tetragonal Nb5Ge3 by DFT (r2SCAN) -> phonon energy below which half of the resistivity at 77 K lies 18 meV
AlSc3O (Cmcm) by DFT (r2SCAN) -> phonon energy below which half of the resistivity at 77 K lies 20 meV
Rh2ThB2C (I4/mmm) by DFT (r2SCAN) -> phonon energy below which half of the resistivity at 77 K lies 11 meV
AlZn2Rh4Zr (P4/mmm) by DFT (r2SCAN) -> phonon energy below which half of the resistivity at 77 K lies 16 meV
L21 InPd2Tm by DFT (r2SCAN) -> phonon energy below which half of the resistivity at 77 K lies 6.9 meV
RhLaCa2 (Cmcm) by DFT (r2SCAN) -> phonon energy below which half of the resistivity at 77 K lies 8.1 meV
CoGe2 (cobalt digermanide) (Cmce) by DFT (r2SCAN) -> phonon energy below which half of the resistivity at 77 K lies 17 meV
C15 CaAl2 (Fd-3m) by DFT (r2SCAN) -> phonon energy below which half of the resistivity at 77 K lies 23 meV
SrZn11 (I41/amd) by DFT (r2SCAN) -> phonon energy below which half of the resistivity at 77 K lies 13 meV
In8Mg3Ba3 (Immm) by DFT (r2SCAN) -> phonon energy below which half of the resistivity at 77 K lies 9.0 meV
YRh4Ge6 (I-42m) by DFT (r2SCAN) -> phonon energy below which half of the resistivity at 77 K lies 9.7 meV
filled skutterudite Pt4SrGe12 by PBEsol + spin-orbit coupling -> phonon energy below which half of the resistivity at 77 K lies 9.1 meV
AgNi3CaB (P6/mmm) by DFT (r2SCAN) -> phonon energy below which half of the resistivity at 77 K lies 17 meV
Pd4Ho3Ge4 (Immm) by DFT (r2SCAN) -> phonon energy below which half of the resistivity at 77 K lies 11 meV
Al4Au3PdSr2 (P-4m2) by DFT (r2SCAN) -> phonon energy below which half of the resistivity at 77 K lies 7.0 meV
Ir2SmGe2 (P4/nmm) by DFT (r2SCAN) -> phonon energy below which half of the resistivity at 77 K lies 8.2 meV
Mo3P (trimolybdenum phosphide) (I-42m) by DFT (r2SCAN) -> phonon energy below which half of the resistivity at 77 K lies 16 meV
Au3IrLa2Ge4 (P4mm) by PBEsol + spin-orbit coupling -> phonon energy below which half of the resistivity at 77 K lies 7.2 meV
Ti4P3 (I-43d) by DFT (r2SCAN) -> phonon energy below which half of the resistivity at 77 K lies 21 meV
ZnCu2Zr3 (Fd-3m) by DFT (r2SCAN) -> phonon energy below which half of the resistivity at 77 K lies 9.9 meV
Al2Ni4Y2La (C2/m) by DFT (r2SCAN) -> phonon energy below which half of the resistivity at 77 K lies 13 meV
CoFeLaC2 (I-4m2) by DFT (r2SCAN) -> phonon energy below which half of the resistivity at 77 K lies 14 meV
Rh5TiMg2B2 (P4/mbm) by DFT (r2SCAN) -> phonon energy below which half of the resistivity at 77 K lies 16 meV
AlTi2C (R-3m) by DFT (r2SCAN) -> phonon energy below which half of the resistivity at 77 K lies 21 meV
Al2ZnLaSi (I4mm) by DFT (r2SCAN) -> phonon energy below which half of the resistivity at 77 K lies 13 meV
Sc2GeAs (Cmcm) by DFT (r2SCAN) -> phonon energy below which half of the resistivity at 77 K lies 16 meV
Al9Ag2Y3 (Immm) by DFT (r2SCAN) -> phonon energy below which half of the resistivity at 77 K lies 13 meV
RhHf6Sb2 (P-62m) by DFT (r2SCAN) -> phonon energy below which half of the resistivity at 77 K lies 10 meV
RhLaSi3 (I4mm) by DFT (r2SCAN) -> phonon energy below which half of the resistivity at 77 K lies 17 meV
Cu3Sc3GeSi2 (P-62m) by DFT (r2SCAN) -> phonon energy below which half of the resistivity at 77 K lies 15 meV
InPdPt2 (P4/mmm) by DFT (r2SCAN) -> phonon energy below which half of the resistivity at 77 K lies 10 meV
AuY2 (Pnma) by DFT (r2SCAN) -> phonon energy below which half of the resistivity at 77 K lies 9.1 meV